First-principles data

With collision-limit rate theory on ωB97M-V//ωB97X-D3(BJ), we obtain for the gas-phase ligand exchange HfI4 + Ga(CH3)3 → Hf(CH3)I3 + Ga(CH3)2I (remark: not checked against measurements; no saddle was found, and the real rate may be far lower) a log10 of an upper bound on the high-pressure-limit rate coefficient in cm³ molecule⁻¹ s⁻¹ at 100 °C of -10.1, a log10 of an upper bound on the high-pressure-limit rate coefficient in cm³ molecule⁻¹ s⁻¹ at 200 °C of -9.8, a log10 of an upper bound on the high-pressure-limit rate coefficient in cm³ molecule⁻¹ s⁻¹ at 300 °C of -9.7 and a log10 of an upper bound on the high-pressure-limit rate coefficient in cm³ molecule⁻¹ s⁻¹ at 400 °C of -9.6.

With collision-limit rate theory on PBE0-D3(BJ)//ωB97X-D3(BJ), we obtain for the gas-phase formation of Rh(OOH)(PF3)2 and HCl from RhCl(PF3)2 and H2O2 by protonolysis (remark: the same calculation in ωB97M-V missed its lab check on rates; no saddle was found, and the real rate may be far lower) a log10 of an upper bound on the high-pressure-limit rate coefficient in cm³ molecule⁻¹ s⁻¹ at 100 °C of -14.9, a log10 of an upper bound on the high-pressure-limit rate coefficient in cm³ molecule⁻¹ s⁻¹ at 200 °C of -13.9, a log10 of an upper bound on the high-pressure-limit rate coefficient in cm³ molecule⁻¹ s⁻¹ at 300 °C of -13.3 and a log10 of an upper bound on the high-pressure-limit rate coefficient in cm³ molecule⁻¹ s⁻¹ at 400 °C of -12.8.

With collision-limit rate theory on CCSD(T)//ωB97X-D3(BJ), we obtain for the gas-phase ligand-exchange reaction YCl3 + SiH3N(CH3)2 → Y(N(CH3)2)Cl2 + SiH3Cl (remark: not checked against measurements; no saddle was found, and the real rate may be far lower; the pair may be trapped as a complex) a log10 of an upper bound on the high-pressure-limit rate coefficient in cm³ molecule⁻¹ s⁻¹ at 100 °C of -18.9, a log10 of an upper bound on the high-pressure-limit rate coefficient in cm³ molecule⁻¹ s⁻¹ at 200 °C of -17.0, a log10 of an upper bound on the high-pressure-limit rate coefficient in cm³ molecule⁻¹ s⁻¹ at 300 °C of -15.8 and a log10 of an upper bound on the high-pressure-limit rate coefficient in cm³ molecule⁻¹ s⁻¹ at 400 °C of -14.9.

Calculations on the gas-phase formation of Mo(CH3O)3Cl and HCl from Mo(CH3O)2Cl2 and CH3OH by protonolysis with collision-limit rate theory on PBE0-D3(BJ)//ωB97X-D3(BJ) (remark: the same calculation in ωB97M-V missed its lab check on rates; no saddle was found, and the real rate may be far lower) yield a log10 of an upper bound on the high-pressure-limit rate coefficient in cm³ molecule⁻¹ s⁻¹ at 100 °C of -14.5, a log10 of an upper bound on the high-pressure-limit rate coefficient in cm³ molecule⁻¹ s⁻¹ at 200 °C of -13.7, a log10 of an upper bound on the high-pressure-limit rate coefficient in cm³ molecule⁻¹ s⁻¹ at 300 °C of -13.2 and a log10 of an upper bound on the high-pressure-limit rate coefficient in cm³ molecule⁻¹ s⁻¹ at 400 °C of -12.8.